Computed values

trigonal HfZrPtSe₆ (P3m1, #156), (0001) plane strained biaxially by +1%, remaining dimensions unchanged by optPBE-vdW → strain energy 2.103 meV/atom, ⟨σ∥⟩ (tension positive) 1.369 GPa
tetragonal ordered Al₀.₅Ga₀.₅N (P4/mmm, #123) by DFT-HSE06 (remark: doubtful: it includes the strain energy of another functional's geometry) → energy of mixing ΔE_mix (reference states: AlN and GaN, both in space group Fm3̄m) 37.61 meV/atom